Computed values

With PBEsol, we obtain for Ga2AlNAs2 (P3m1) a ΔHf of -0.27 eV atom⁻¹.
With RPBE, we obtain for Mg5CuO6 (P2/m) (remark: doubtful: it includes the strain energy of another functional's geometry) a ΔHf of -2.20 eV atom⁻¹.
With PBE, we obtain for HfNbCN (C2) (remark: doubtful: it includes the strain energy of another functional's geometry) a ΔHf of -1.11 eV atom⁻¹.
Calculations on HgIn2Se4 (Aem2) with MACE-MPA-0 (machine-learned potential) yield a ΔHf of -0.47 eV atom⁻¹.
With PET-MAD-S 1.6 (machine-learned potential), we obtain for TcN (Fm-3m) a ΔHf of 0.42 eV atom⁻¹.
Calculations on ZrMo2IrSi4 (Pm) with r²SCAN (remark: doubtful: it includes the strain energy of another functional's geometry) yield a ΔHf of -0.38 eV atom⁻¹.
Calculations on BaPbTi2O6 (Amm2) with PBE yield a ΔHf of -2.83 eV atom⁻¹.
With PBE, we obtain for Zn2SSe (R-3m) a ΔHf of -0.43 eV atom⁻¹.
Calculations on GaAlPBi (Pmm2) with PBE yield a ΔHf of -0.14 eV atom⁻¹.
Calculations on Hf2ZrSi2N5 (I4/mmm) with PBE yield a ΔHf of -0.84 eV atom⁻¹.
Calculations on Rb2Mn2O3F2 (C2/m) with PBE+U yield a ΔHf of -2.22 eV atom⁻¹.
With MACE-MPA-0 (machine-learned potential), we obtain for Y2Sc2InN5 (P1) (P1 order with 63% unlike pairs) a ΔHf of -1.38 eV atom⁻¹.
With PET-OMAD-S (machine-learned potential), we obtain for WMoN2 (P-3m1) a ΔHf of -0.51 eV atom⁻¹.
With PBE, we obtain for TaCu (Pm-3m) a ΔHf of 0.20 eV atom⁻¹.
With PET-MAD-S 1.6 (machine-learned potential), we obtain for YScGaN3 (P3m1) a ΔHf of -1.40 eV atom⁻¹.
Calculations on Ag4LiF5 (R-3m) with PBEsol yield a ΔHf of -1.29 eV atom⁻¹.
Calculations on InGaAlAs3 (P3m1) with PET-OMat-S (machine-learned potential) yield a ΔHf of -0.32 eV atom⁻¹.
With PBE+D3(BJ), we obtain for WReSe4 (P-6m2) a ΔHf of -0.31 eV atom⁻¹.
With r²SCAN, we obtain for CrMnAs2 (Pnnm) (remark: doubtful: it includes the strain energy of another functional's geometry) a ΔHf of -0.36 eV atom⁻¹.
With TPSS, we obtain for Ag3Bi2PS6 (P-3m1) (remark: doubtful: it includes the strain energy of another functional's geometry) a ΔHf of -0.08 eV atom⁻¹.
Calculations on Ag4Cu5Sn2Sb (Cm) with PBEsol yield a ΔHf of 0.07 eV atom⁻¹.
Calculations on TiTaSiGe (Pmmm) with PBEsol yield a ΔHf of -0.39 eV atom⁻¹.
With PBE, we obtain for AgCoO4 (Amm2) a ΔHf of -0.11 eV atom⁻¹.
With r2SCAN+rVV10, we obtain for HfZrNb2S8 (C2/m) (remark: doubtful: it includes the strain energy of another functional's geometry) a ΔHf of -1.50 eV atom⁻¹.
Calculations on SnSi2 (P6/mmm) with PET-OMat-S (machine-learned potential) yield a ΔHf of 0.41 eV atom⁻¹.
Calculations on SnPbSi (C2/m) with PBEsol yield a ΔHf of 0.24 eV atom⁻¹.
Calculations on MgHgSeTe (R3m) with LDA yield a ΔHf of -0.62 eV atom⁻¹.
In experiments on NbC (Fm-3m), the formation enthalpy is -33.4 kcal/mol (298 K). Calculations on NbC (P63mc) with PET-OMat-S (machine-learned potential) yield a ΔHf of -0.03 eV atom⁻¹.
With LDA, we obtain for Be12Hf (I4/mmm) (remark: doubtful: it includes the strain energy of another functional's geometry) a ΔHf of -0.15 eV atom⁻¹.
With PBE, we obtain for YSc2InN4 (Cmme) (remark: doubtful: it includes the strain energy of another functional's geometry) a ΔHf of -1.25 eV atom⁻¹.
Calculations on HfZrSn2O8 (P2) with PBEsol yield a ΔHf of -2.66 eV atom⁻¹.
Calculations on CsBaI3 (Pm-3m) with PBE+D3 yield a ΔHf of -1.95 eV atom⁻¹.